Calculated properties

rhombohedral Sr2BN2Br (#166)
functional: PBEsol
min. optical phonon freq. at Γ (imag. as negative): 52.78 cm^-1
κL along the c axis at 300 K: 2.780 W/(m K)

monoclinic Y2SnSe4 (#12)
functional: PBEsol
min. optical phonon freq. at Γ (imag. as negative): 50.97 cm^-1

BaFeRhP2 (I-4m2), +0.5% uniaxial strain along [001]
functional: HSE06
min. optical phonon freq. at Γ (imag. as negative): 85.77 cm^-1

YCd2SbO6 (R3), +1.5% shear strain between [0001] and [11-20]
functional: PBEsol
min. optical phonon freq. at Γ (imag. as negative): 86.50 cm^-1